DFT results

one Cs atom on substrate-free monolayer 1H-MoSe$_{2}$ with an isolated O_Se point defect in the top Se sublayer, relaxed adsorption configuration, approached from below | r²SCAN+rVV10 (remark: the spin state depends on the k-mesh) | m$_{Hirshfeld}$(Cs) 0.00 μB | spin moment of the whole cell (N↑ − N↓) 1 μB